DFT results

With r2SCAN+rVV10, we obtain for bis(ethylcyclopentadienyl)ruthenium adsorbed on hydroxylated rutile SnO2(110) carrying 4.7 terminal OH per nm² and 4.7 bridging OH per nm² (1.29 nm² cell) (remark: not checked against measurements; an electron probably moves on adsorption; sensitive to the slab's thickness) a molecular E_ads, negative for exothermic adsorption of -0.90 eV.

Calculations on the reaction Ru(cymene)(C6H7)* + H2 → Ru(C6H7)(H2)* + cymene (with the co-reactant's H-H bond parted) on Cu2O(100) with 5.6 bridging OH per nm² (a model of copper's native oxide), carrying the product of Ru(cymene)(chd) → C16H21Ru* + H* (by C-H scission, and then H2O leaves to the gas, taking the surface's OH with it) (1.43 nm² cell) with HSE06-D3(BJ)//r2SCAN+rVV10 (remark: not checked against measurements; the precursor's own reaction is doubtful) yield an E(separated products) − E(separated reactants) of 1.85 eV.

Calculations on the reaction Hf(NMe2)4 → Hf(NMe2)3* + NMe2* (Hf(NMe2)4 = tetrakis(dimethylamido)hafnium) on HfO2 (amorphous, 6.7 surface F per nm²) (1.19 nm² cell) with rev-vdW-DF2//r2SCAN+rVV10 (remark: r2SCAN+rVV10 missed its lab check on barriers; a lower path may exist; one patch of a glass that a learned potential made; the saddle may be that of another motion; the slab has a lower form) yield a ΔE‡ (from the adsorbed state) of 1.17 eV and an ETS relative to the separated reactants of -1.13 eV.

With r2SCAN+rVV10, we obtain for tris(tert-butoxy)(hydroxy)silane adsorbed on a full inhibitor layer of (dimethylamino)trimethylsilane (bound by SiMe3(NMe2) → SiC5H14N* + ½ H2; 2.0 per nm²), less one molecule per cell, on bare W(110) (1.48 nm² cell) (remark: not checked against measurements) a molecular E_ads, negative for exothermic adsorption of -1.42 eV.

With optB88-vdW//r2SCAN+rVV10, we obtain for the reaction [C6H6N]* + MoO2Cl2 → Cl* + [C6H6N]MoO2Cl at a full inhibitor layer of aniline (bound by aniline + OH* → C6H6N* + H2O; 4.9 per nm²) on ZnO(0001) (wurtzite, hydroxylated, bridging OH 5.6/nm²) (1.44 nm² cell) (remark: not checked against measurements; other bonds change too; the polar slab has an unscreened field) an E(separated products) − E(separated reactants) of -0.62 eV.

Calculations on the reaction O-H* + MoCl5 → O-MoCl4* + HCl at a full inhibitor layer of bis(dimethylamino)dimethylsilane (bound by SiMe2(NMe2)2 + H* → SiC4H12N* + C2H7N; 2.0 per nm²) on OH/NH-covered β-Si3N4(0001), with 6.0 OH nm⁻² and 6.0 NH nm⁻² (1.50 nm² cell) with HSE06-D3(BJ)//r2SCAN+rVV10 (remark: not checked against measurements; the slab has a lower form) yield an ETS relative to the separated reactants of 1.59 eV, a ΔE‡ (from the adsorbed state) of 2.18 eV, an inhibitor-induced shift in transition-state energy (inhibited minus uninhibited surface, each at its best site) of 1.57 eV and an E(separated products) − E(separated reactants) of 0.95 eV.

With HSE06-D3(BJ)//r2SCAN+rVV10, we obtain for the reaction F* + HfCl4 → Cl* + HfFCl3 at a full inhibitor layer of (dimethylamino)trimethylsilane (bound by SiMe3(NMe2) → SiMe3(NMe2)*; 0.9 per nm²) on Al2O3 (amorphous, 7.2 surface F per nm²) (1.11 nm² cell) (remark: not checked against measurements; one patch of a glass that a learned potential made; the slab has a lower form) an adsorbed-product state energy with respect to the isolated reactants of -1.48 eV and an E(separated products) − E(separated reactants) of -0.04 eV.

Calculations on bis(ethylcyclopentadienyl)ruthenium adsorbed on a full inhibitor layer of (dimethylamino)trimethylsilane (bound by SiMe3(NMe2) → SiC5H14N* + ½ H2; 1.9 per nm²), less one molecule per cell, on clean Ir(111) surface (1.59 nm² cell) with transition-state theory on optB88-vdW//r2SCAN+rVV10 (remark: not checked against measurements; with estimated vibrations) yield an Ea(molecular desorption, 250 °C) in the Arrhenius rate law of 1.33 eV, a common logarithm of k_des in s⁻¹ for the molecularly adsorbed species leaving intact at 150 °C of 2.4, a common logarithm of k_des in s⁻¹ for the molecularly adsorbed species leaving intact at 250 °C of 5.5 and a common logarithm of k_des in s⁻¹ for the molecularly adsorbed species leaving intact at 350 °C of 7.5.

Calculations on TiBr4 adsorbed on a full inhibitor layer of (dimethylamino)trimethylsilane (bound by SiMe3(NMe2) + H* → SiC3H9* + C2H7N; 2.8 per nm²), less one molecule per cell, on amorphous SiO2 with 4.1 OH per nm² (1.45 nm² cell, gas at 10 Pa) with transition-state theory on HSE06-D3(BJ)//r2SCAN+rVV10 (remark: not checked against measurements; one patch of a glass that a learned potential made; the slab has a lower form; with estimated vibrations) yield a log10 θ_mol,eq (fractional, non-reactive) at 400 °C of -8.4.

With transition-state theory on rev-vdW-DF2//r2SCAN+rVV10, we obtain for tetrakis(dimethylamido)hafnium adsorbed on a full inhibitor layer of butanethiol (bound by BuSH → C4H9S* + ½ H2; 5.0 per nm²) on Mo(110) + (2×1)-O(3-fold hollow) at θ = 1/2 (1.82 nm² cell, gas at 10 Pa) (remark: not checked against measurements; with estimated vibrations) a log10 θ_mol,eq (fractional, non-reactive) at 250 °C of -10.3.

With r2SCAN+rVV10, we obtain for (1-ethyl-1,4-cyclohexadiene)(ethylbenzene)ruthenium adsorbed on a full inhibitor layer of (dimethylamino)trimethylsilane (bound by SiMe3(NMe2) → SiC5H14N* + ½ H2; 1.9 per nm²) on clean Ru(0001) surface (1.57 nm² cell) a smallest adsorbate–inhibitor H–H separation of 2.23 angstrom.

Calculations on the reaction Ru(PhEt)(Et-chd) → Ru(PhEt)* + Et-chd* (Ru(PhEt)(Et-chd) = (1-ethyl-1,4-cyclohexadiene)(ethylbenzene)ruthenium) at a full inhibitor layer of acetylacetone (enol) (bound by Hacac → C5H7O2* + ½ H2; 2.7 per nm²), less one molecule per cell, on bare Cu(111) (1.48 nm² cell) with optB88-vdW//r2SCAN+rVV10 (remark: not checked against measurements; from a constrained structure, not a true saddle; the inhibitors move aside, over an unknown barrier; the top may be a constrained point on the way into the layer) yield an ETS relative to the separated reactants of -0.01 eV and an inhibitor-induced shift in transition-state energy (inhibited minus uninhibited surface, each at its best site) of 0.17 eV.